Computed values

Q: What does r2SCAN give for substitutional Ni on the Al sublattice at the Σ9 (221)/[1-10] STGB in CsCl-type NiAl (Γ = 1/0.74 nm⁻² (antisite atoms)) (remark: not checked against measurements; the cut leaves faces that lie above the crystal's plain ones)?
A: The segregation energy at the free surface minus that at the interface per antisite atom (both negative if bound), for the most stable site on either fracture surface is 0.02 eV, the change in W<sub>sep</sub> per unit area, antisite at its most stable site on whichever fracture surface it prefers is 0.00 J m⁻² and the free-surface segregation energy in NiAl, antisite at its most stable site on either fracture surface, referenced to a bulk substitutional site (negative if bound) is -0.26 eV.

Task: estimate the PBEsol result for Al substituting for Ru at the Σ9 (221)[1-10] symmetric tilt grain boundary in CsCl-type RuAl (one antisite atom per 0.80 nm²) (remark: not checked against measurements).
Answer: segregation energy at the free surface minus that at the interface per antisite atom (both negative if bound), for the most stable site on either fracture surface -1.42 eV